Computed values

a-InGaZnO₄ obtained at a quenching rate of 3 K ps⁻¹, O atom (bonded to 2 In, 1 Ga and 1 Zn; 3.10 Å from the defect) at an O vacancy (charge 0; the missing O was bonded to 1 In, 1 Ga and 1 Zn; nearest metals Ga at 1.5 Å, Zn at 1.8 Å, In at 1.8 Å, In at 3.4 Å and Zn at 3.4 Å) | HSE06 on r²SCAN geometries (remark: such values missed their lab check; a learned potential made the glass) | C_Q(¹⁷O) -2.89 MHz
a-SiC:H with 42 at.% H (modeled as Si₄₀C₄₄H₆₀), one Xe atom, at the bottleneck of one cell, in a ring of 10 Si and 10 C atoms, centered 1.31 Å from the nearest atom of the unperturbed glass, shortest contact Xe–H 2.27 Å | rev-vdW-DF2 on r²SCAN+rVV10 geometries (remark: not checked against measurements; the glass is a bond-switching model) | permeation barrier (highest point on the lowest-barrier path through the glass, relative to the free gas) 3.58 eV | Ea for diffusion (highest transition state on the easiest route through the glass vs. the most stable site) 3.97 eV
gaseous TiF4(OMe2)⁺, doublet, in loosely held pieces, cation of: (dimethyl ether)tetrafluorotitanium | ωB97X-D3(BJ) | Ti-F distance (min.) 1.726 Å | distance between the titanium and oxygen atoms 4.203 Å
hydroxylated α-cristobalite SiO₂(101) with 4.9 single silanols per nm², reaction O-HfBr3* + H2O + H2O → O-HfBr2(OH)* + HBr + H2O (co-reactant's ligand exchange; following O-H* + HfBr4 → O-HfBr3* + HBr; the grafted Hf is bonded to one O and one OH of the surface), 1.63 nm² supercell | r²SCAN+rVV10 (remark: this method missed its lab check on barriers; a lower path may exist; the products lie above the transition state; the saddle covers only part of the step) | transition-state energy relative to the adsorbed state 1.23 eV | energy of the transition state above the separated reactants -0.66 eV | overall energy barrier including desorption (largest rise from any state to a later one) 2.10 eV
In at the Σ5 (210)[001] symmetric tilt grain boundary in bcc Mo, most stable site, one solute atom per 0.89 nm² | r2SCAN meta-GGA | distance from the In solute to the nearest Mo atom 2.88 Å | QTAIM charge of the In solute -0.05 e | atomic volume of the In solute (Voronoi) 19.3 Å^3
gaseous GaH2Me, name: dihydrido(methyl)gallium | ωB97M-V//ωB97X-D3(BJ) | Ga 4p AO contribution to the excess-electron MO (optimized anion) 74 % | Ga 4s AO contribution to the excess-electron MO (optimized anion) 11 % | H 1s AO contribution to the excess-electron MO (optimized anion) 7 % | excess-electron orbital weight outside the occupied free-atom shells (relaxed anion) 5 % | r_rms of the extra electron's orbital in the relaxed anion 2.2 Å
FeSi-type ruthenium monosilicide, Cr in an interstitial position | DD-RSH-CAM (remark: an unsure finite-size correction; a lower state may be missing; spin-orbit coupling matters here, and is left out; less sure for a partly filled d or f shell; a charge may not be stable; this method missed its lab check) | charge-state transition level (+3/+2) referenced to the VBM 0.12 eV | charge-state transition level (+3/+2) under the CBM 0.35 eV
the aqueous cleavage of the Si-O bond of Si(OH)3-OSi(OH)3 (a cluster model of SiO2) by OH⁻, 4 further explicit waters, etchant at 1 mol/L, associative path | ωB97M-V/C-PCM//B3LYP-D4 (remark: this method missed its lab check) | ΔGRC relative to isolated reactants (T = 25 °C) -42.8 kJ mol⁻¹ | ΔG‡(TS1) relative to separated reactants (Si–O formation + 2 H transfers, 25 °C) 19.9 kJ mol⁻¹ | free energy ΔG of the reaction intermediate referenced to infinitely separated reactants (adduct, 25 °C) -5.1 kJ mol⁻¹ | Gibbs energy at 25 °C of the second transition state, where the silicon–oxygen bond breaks, referenced to infinitely separated reactants 16.8 kJ mol⁻¹ | Gibbs free energy change from the separated reactants to the product complex at 25 °C -18.2 kJ mol⁻¹